rhombohedral ordered Mg0.5Zn0.5SnO3 (space group R3), at 8 gigapascals
functional: DFT-PBEsol
volume per atom: 10.9 A^3/atom

GeSi4C5 (space group Cm), +1.5% biaxial strain in the (100) plane
functional: GFN1-xTB (tight binding)
volume per atom: 11.7 A^3/atom

monoclinic ordered Hf0.5Ti0.5O2 (space group P21), +2% strain applied along the [001] axis
functional: DFT-PBEsol
theoretical VBM–CBM gap: 2.61 eV
expt.: Hf0.5Ti0.5O2 (orthorhombic, Pbcn): optical gap 3.42 eV (film, annealed, indirect allowed transition, XPS Hf:Ti 0.38:0.62, optical absorption)

rock-salt BaSe, at 0.5 gigapascals
functional: GW (G₀W₀@LDA)
theoretical direct band gap: 3.042 eV
expt.: BaSe (NaCl type, Fm-3m) at ambient pressure: smallest direct gap 3.66 eV (single crystal, 2 K, direct gap at X point)

rhombohedral ordered Ta0.5Nb0.5C (space group R-3m)
functional: DFT-PBEsol
volume per atom: 11.0 A^3/atom

body-centered tetragonal Sn (space group I4/mmm)
functional: DFT (LDA)
Debye temperature ΘD from the average sound velocity: 142.2 K
expt.: Sn (white, I41/amd): Debye temperature 195 K (calorimetric, low-temperature limit)

trigonal ordered Ga0.5Al0.5BN2 (space group P3m1), under biaxial strain of +0.75% in the (0001) plane
functional: DFT-PBEsol
out-of-plane strain normal to (0001): -0.213 %

SnGeSi2O8 (space group C2)
functional: SevenNet-0 (machine-learned potential)
G_Hill: 23.84 GPa
VRH Young's modulus: 49.24 GPa